Simulation summary

Calculations on YBeSi [P6₃/mmc, no. 194] with phonons alone in PBEsol, at 300 K yield an electron λ_mfp(300 K) of 9.6 nm.
With phonons alone in PBEsol, at 300 K, we obtain for MgNi₃B₂ [P6₂22, no. 180] an electron λ_mfp(300 K) of 13.5 nm.
Calculations on Mg2Ni3Ge [R-3m] with phonons alone in PBEsol, at 300 K yield an electron λ_mfp(300 K) of 15.2 nm.
With phonons alone in PBEsol, at 300 K, we obtain for Mg₄PdCu [I422, no. 97] an electron λ_mfp(300 K) of 18.4 nm.
With phonons alone in r2SCAN, at 300 K, we obtain for CoNiSi₄ [P4/mmm, no. 123] an electron λ_mfp(300 K) of 23.7 nm and a resistivity due to phonon scattering at 300 K, calculated with the r2SCAN functional and any correction for spin-orbit interaction of 6.35 micro-ohm cm.
With phonons alone in r2SCAN, at 300 K, we obtain for DyCdGa [P-62m] an electron λ_mfp(300 K) of 20.9 nm.
With phonons alone in PBEsol, at 300 K, we obtain for Sc₅As₄Se [I4/m, no. 87] an electron λ_mfp(300 K) of 15.9 nm.
When ZrGe (Pnma) is measured, the resistivity is 61.8 μΩ cm (298 K). Calculations on ZrGe [Pnma, no. 62] with phonons alone in r2SCAN, at 300 K yield an electron λ_mfp(300 K) of 17.6 nm and an electron-phonon resistivity ρ_e-ph at T = 300 K of 26.78 micro-ohm cm.
With phonons alone in PBEsol, at 300 K, we obtain for ScMgAu2 [Fm-3m] an electron λ_mfp(300 K) of 7.6 nm.
Calculations on NaSc₂Te₄ [P2/m, no. 10] with phonons alone in PBEsol, at 300 K yield an electron λ_mfp(300 K) of 8.8 nm.
Calculations on ScTi₂B₄C [R3̄m, no. 166] with phonons alone in PBEsol, at 300 K yield an electron λ_mfp(300 K) of 18.6 nm.
With phonons alone in PBEsol, at 300 K, we obtain for Ca3MgPd2Ag [Cmcm] an electron λ_mfp(300 K) of 14.2 nm.